Calculated properties

[transition-state theory on HSE06-D3(BJ)//r2SCAN+rVV10] dried a-SiO2 substrate with strained Si exposed at the surface and free OH at 1.4 groups/nm², reaction [C4H9S]* + MoO2Cl2 → Cl* + [C4H9S]MoO2Cl at a full inhibitor layer of butanethiol (bound by BuSH → C4H9S* + H*; 0.7 per nm²), 1.45 nm² cell, gas at 10 Pa (remark: not checked against measurements; one patch of a glass that a learned potential made; the slab has a lower form; with estimated vibrations): Arrhenius activation energy referenced to the adsorbed state at 400 °C = 1.00 eV, log k (base 10, k in s⁻¹) for the surface reaction from the adsorbed state at 400 °C = 4.3, log k_b (base 10, backward reaction, s⁻¹) at 400 °C = 5.5, decadic logarithm of the rate constant for release of the gaseous product from the surface in s⁻¹ at 400 °C = 12.6, log10 of the reactive sticking probability at 400 °C = -7.2